According to r²SCAN, a Zn atom (bonded to 4 O; 2.51 Å from the defect) at interstitial H (charge -1; as a hydroxyl; nearest metals Zn at 2.5 Å, Zn at 2.6 Å, In at 2.7 Å, Ga at 3.0 Å and Zn at 3.0 Å) in amorphous In-Ga-Zn oxide (In:Ga:Zn = 1:3:6) (remark: not checked against measurements; a learned potential made the glass; it may ionize in a larger cell; metals trap two of the electrons, and in HSE06 such forms are almost never as stable as charge +1; includes a lasting rearrangement of the glass; without the cell's charged background, about 0.2 eV higher per unit of positive charge; with the core hole its sign may differ) has an initial-state Zn 1s binding-energy shift (relative to its element's mean in the defect-free film) of -0.02 eV and an initial-state Zn 1s binding-energy shift (relative to the same atom without the defect) of 0.20 eV.